Calculated properties

## non-crystalline SiO2 carrying 4.1 Si-CH3 moieties per nm², etch step (*O)3Si(CH3) + H2O(g) → (*O)3Si(OH) + CH4(g) (H2O replacing CH3), scission of the 1.85 Å bond at the Si with starting bonds Si-O 1.62, 1.64, 1.67 Å and Si-C 1.85 Å, in-plane cell area 1.45 nm²
HSE06-D3(BJ)//r2SCAN+rVV10 results
remark: r2SCAN+rVV10 missed its lab check on barriers; may include the release of crowding strain; one patch of a glass that a learned potential made; one site of one small amorphous model
forward barrier from the adsorbed state: 2.17 eV
barrier height relative to the separated reactants: 1.82 eV
ΔE‡_rev (adsorbed products → TS): 3.19 eV

## OH-terminated wz-CoO(0001), 5.7 bridge-bonded OH per nm², a model for cobalt's native oxide, reaction MoO2Cl2 → MoO2Cl* + Cl* at a full inhibitor layer of acetic acid (bound by AcOH + OH* → C2H3O2* + H2O; 5.7 per nm²), supercell area of 1.40 nm²
r2SCAN+rVV10 results
remark: not checked against measurements; from a constrained structure, not a true saddle; its electronic state is in doubt
activation energy E_a referenced to the adsorbed state: 0.85 eV